r2SCAN+rVV10 gives a (110) slab of ordered In0.75Al0.25Bi (P-43m) a surface energy per unit area of 0.46 J/m^2.
r2SCAN predicts that Rh3Cu (R-3m) has a shear modulus G of 123 GPa and a tensile modulus of 316 GPa.
r2SCAN+rVV10 predicts that a (101) slab of BaBiO(BO3) (Pnma) has an ionization potential (IP) of 5.75 eV.
r2SCAN+rVV10 predicts that La3YS6 (R-3) has a mean atomic volume of 28.8 A^3/atom.